Simulation summary

diamond:Ga (Fd-3m host, 0.781% Ga occupancy of the C sites, 1.4×10²¹ dopants per cm³) (periodic charge-neutral doping, pristine r2SCAN lattice constants, SOC not included) was studied in LAK on r2SCAN geometries (remark: not checked against measurements; its carriers are neither clearly free nor bound), where its conduction-band shift ΔE_c relative to the undoped crystal, aligned at the host cores equals 0.043 eV, its conduction-band-edge spectral weight after doping equals 96 %, its percentage contribution of gallium to the conduction band minimum (CBM) equals 1.4 % and its conduction-band-edge spin splitting ΔE_c (minority − majority) equals 0.009 eV. Ge on Si's site next to O on C's site in 4H-SiC (P63mc) (in its lowest form at each charge) was studied in HSE (remark: not checked against measurements), where its formation energy change ΔE_form of the defect in charge state 0 for a -1.5% hydrostatic change in cell volume equals 108 meV, its formation energy change ΔE_form of the defect in charge state 0 for a +1.5% hydrostatic change in cell volume equals -110 meV, its formation enthalpy change of the defect in charge state 0 with -2% equibiaxial strain in the (001) plane equals 126 meV, its formation enthalpy change of the defect in charge state 0 with +2% equibiaxial strain in the (001) plane equals -233 meV, its E_form(ε = -1%) − E_form(ε = 0), uniaxial σ ∥ [100], q = 0, lowest-energy orientation equals -102 meV and its E_form(ε = +1%) − E_form(ε = 0), uniaxial σ ∥ [100], q = 0, lowest-energy orientation equals -117 meV. An O atom (bonded to 2 In and 2 Zn; 2.81 Å from the defect) at interstitial H (charge -1; as H on metal; nearest metals In at 1.9 Å, In at 1.9 Å, In at 2.5 Å, In at 3.1 Å and In at 3.4 Å) in a-In-Zn-O (cation ratio In:Zn = 2:1) was studied in r²SCAN (remark: not checked against measurements; a learned potential made the glass; the structure isn't a minimum in HSE06; usually not the lowest form at this charge; includes a lasting rearrangement of the glass; without the cell's charged background, about 0.2 eV higher per unit of positive charge; with the core hole its sign may differ), where its ΔE_B(O 1s, initial state) with respect to the pristine-film O average equals -0.04 eV and its initial-state chemical shift of the O 1s XPS binding energy from the same atom's defect-free value equals 0.10 eV. interstitial H near the interface of amorphous Al2O3 on β-Ga2O3(-201) (5.0 Å into the β-Ga2O3 from interface 2, bonded to 1 O at charge +1, bonded to 2 Ga at charge -1) was studied in TASK (remark: one site in one model; the same calculation in HSE06 missed its lab check), where its E(+1/-1) − E_V(β-Ga2O3) equals 3.71 eV.